Simulation summary

Q: What does r2SCAN meta-GGA give for the (1 0 0) Pt2Au2Cu3 surface in P-1 (8.1 Å film)?
A: The surface energy γ is 1.59 J/m^2.

Q: What does MS1 give for the (0 0 1) SrPtGe surface in P2_13 (9.9 Å film) (remark: doubtful: it includes the strain energy of another functional's geometry)?
A: The surface energy γ is 1.10 J/m^2.

Q: What does MACE-MPA-0 (machine-learned potential) give for the (10-10) Mg3ZrCu4 surface in R-3m (5.1 Å film) (remark: doubtful: the cells may differ in a second way, such as a distortion that only some of them made, so their differences needn't come from the stated change)?
A: The surface energy γ is 1.06 J/m^2.

Task: estimate the DFT (PBEsol) result for the (10-11) Ba2N surface in R-3m (13.4 Å film).
Answer: surface energy γ 0.30 J/m^2

Q: What does rev-vdW-DF2 give for the (11-20) Ba3SrPt3 surface in R-3 (9.3 Å film) (remark: doubtful: it includes the strain energy of another functional's geometry)?
A: The surface energy γ is 0.65 J/m^2.

Q: What does AM05 give for the (1 0 0) RhCo2 surface in P4/nmm (6.5 Å film) (remark: doubtful: it includes the strain energy of another functional's geometry)?
A: The surface energy γ is 2.92 J/m^2.

Task: estimate the PET-OMAD-S (machine-learned potential) result for the (1 0 1) Hf4SiP surface in P4/mcc (4.0 Å film).
Answer: surface energy γ 2.05 J/m^2

Task: estimate the DFT (PBEsol) result for the (1 1 0) CaMgAgGa surface in F-43m (4.9 Å film).
Answer: surface energy γ 0.70 J/m^2